Compound; Space group; Theory; Result
Sr3LaY3O9; R3; MACE-MPA-0+D3(BJ) (machine-learned potential); "Voigt–Reuss–Hill shear modulus 36.49 GPa; isotropic Young's modulus in the Voigt–Reuss–Hill (VRH) scheme 98.35 GPa; C11 175.4 GPa; C12 90.43 GPa; C13 58.63 GPa; C33 201.2 GPa"
InGa3AlN5; R3m; SevenNet-l3i5 (machine-learned potential); "Voigt–Reuss–Hill shear modulus 79.29 GPa; isotropic Young's modulus in the Voigt–Reuss–Hill (VRH) scheme 204.3 GPa; C11 293.6 GPa; C12 106.0 GPa; C13 78.60 GPa; C33 332.4 GPa"
CsTl2InCl6; R3; PET-OMat-S (machine-learned potential); "Voigt–Reuss–Hill shear modulus 3.74 GPa; isotropic Young's modulus in the Voigt–Reuss–Hill (VRH) scheme 10.30 GPa; C11 21.10 GPa; C12 15.67 GPa; C13 10.52 GPa; C33 15.11 GPa"
Ca1 Se4 Sn3; Cmmm; PBEsol; "Voigt–Reuss–Hill shear modulus 29.13 GPa; isotropic Young's modulus in the Voigt–Reuss–Hill (VRH) scheme 74.26 GPa; Poisson's ratio from the Hill-averaged bulk and shear moduli 0.275; aggregate compressional wave velocity V_P 4.090 km s⁻¹; polycrystalline shear wave velocity 2.279 km s⁻¹; Debye temperature (elastic) 253.9 K"
KTlPdCl3Br; Pm; LC-ωPBE+SOC; "Voigt–Reuss–Hill shear modulus 7.20 GPa; isotropic Young's modulus in the Voigt–Reuss–Hill (VRH) scheme 18.23 GPa; largest normal-mode wavenumber at the simulation cell's Brillouin-zone center 339.9 1/cm; energy of mixing ΔE_mix (reference states: Tl2PdCl3Br and K2PdCl3Br, both in space group Amm2) 0.595 meV atom⁻¹; Poisson's ratio from the Hill-averaged bulk and shear moduli 0.266; aggregate compressional wave velocity V_P 2.381 km s⁻¹"
Ga4 Hf1 Sb4 Ta3; I4mm; PET-MAD-S 1.6 (machine-learned potential); "Voigt–Reuss–Hill shear modulus 76.68 GPa; isotropic Young's modulus in the Voigt–Reuss–Hill (VRH) scheme 185.0 GPa; C11 247.4 GPa; C12 3.05 GPa; C13 59.93 GPa; C33 205.7 GPa"
Cd1 K2 O2; I4/mmm; PBEsol; "Voigt–Reuss–Hill shear modulus 15.00 GPa; isotropic Young's modulus in the Voigt–Reuss–Hill (VRH) scheme 39.07 GPa; C11 45.04 GPa; C12 17.93 GPa; C13 22.80 GPa"
N1 W1 Zr1; Imma; PET-MAD-S 1.6 (machine-learned potential); "Voigt–Reuss–Hill shear modulus 86.84 GPa; isotropic Young's modulus in the Voigt–Reuss–Hill (VRH) scheme 230.2 GPa; Poisson's ratio from the Hill-averaged bulk and shear moduli 0.325; aggregate compressional wave velocity V_P 5.325 km s⁻¹; polycrystalline shear wave velocity 2.709 km s⁻¹; Debye temperature (elastic) 379.4 K"
B3 Ga5 P8; R3m; PET-MAD-S 1.6 (machine-learned potential); "Voigt–Reuss–Hill shear modulus 70.36 GPa; isotropic Young's modulus in the Voigt–Reuss–Hill (VRH) scheme 171.8 GPa; C11 193.4 GPa; C12 54.58 GPa; C13 45.90 GPa; C33 248.8 GPa"
In3PAsSb; P3m1; LDA; "Voigt–Reuss–Hill shear modulus 25.48 GPa; isotropic Young's modulus in the Voigt–Reuss–Hill (VRH) scheme 66.64 GPa; C11 95.09 GPa; C12 42.59 GPa; C13 33.95 GPa; C33 108.4 GPa"
Ni2 Pt1 Ta1; I4/mmm; MACE-MPA-0 (machine-learned potential); "Voigt–Reuss–Hill shear modulus 105.0 GPa; isotropic Young's modulus in the Voigt–Reuss–Hill (VRH) scheme 274.6 GPa; C11 353.3 GPa; C12 225.2 GPa; C13 179.6 GPa; C33 291.4 GPa"
Fe4 Ti1 Zr1; F-43m; SevenNet-0 (machine-learned potential); "Voigt–Reuss–Hill shear modulus 52.62 GPa; isotropic Young's modulus in the Voigt–Reuss–Hill (VRH) scheme 142.2 GPa; C11 218.4 GPa; C12 129.4 GPa; C44 58.83 GPa; Poisson's ratio from the Hill-averaged bulk and shear moduli 0.351"